{"formula": "Ge5N8Si", "sg": "Pm, No. 6", "case": "V_Ge (q = 0) (site 3 of 5), 28-atom simulation cell", "xc": "DFT (LDA)", "net spin magnetisation per cell [μ_B]": 4, "largest single-site spin moment (m_max) [μ_B]": 0.561}
{"formula": "cubic spinel zinc indate", "xc": "DFT-PBEsol", "volume per atom [Å^3/atom]": 12.7}
{"formula": "CuPt-ordered AsGa2Sb", "case": "As_Sb (q = 0), 28-atom simulation cell", "xc": "PBE+D3", "remark": "doubtful", "N(E) within ~0.4 eV of E_F [states/eV per atom]": 0.031}
{"formula": "monoclinic titanium monoxide(100) surface", "case": "slab thickness = 5.3 Å", "xc": "rev-vdW-DF2", "N(E) within ~0.2 eV of E_F [states/eV per atom]": 0.656}
{"formula": "TaV", "sg": "Cmmm, No. 65", "xc": "DFT-PBE", "cell parameter a [Å]": 3.216, "lattice parameter b [Å]": 4.572, "lattice parameter c [Å]": 4.384, "density [g cm⁻³]": 11.95, "average distance from each atom to its closest neighbor [Å]": 2.719, "shortest interatomic distance d_min [Å]": 2.719}
{"formula": "Se2Te2TiW", "sg": "P3m1, No. 156", "case": "W_Ti (q = 0), 24-atom simulation cell", "xc": "DFT (LDA)", "remark": "doubtful: the average over energy may be far from the value at the Fermi level itself, and can even change the other way", "N(E) within ~0.4 eV of E_F [states/eV per atom]": 0.455}
{"formula": "Au2InSb2Sn", "sg": "R3m, No. 160", "xc": "MACE-MPA-0 (machine-learned potential)", "remark": "doubtful: it relaxed to a cell whose proportions differ from the given one's by over 8%", "ΔE_f [eV per atom]": -0.08}
{"formula": "NiPt", "sg": "R-3m", "case": "(10-10) surface, 6.3 Å film", "xc": "DFT-PBE", "average distance from each atom to its closest neighbor [Å]": 2.506, "height difference between the highest and lowest nuclei in the film [Å]": 4.869, "shortest interatomic distance d_min [Å]": 2.438}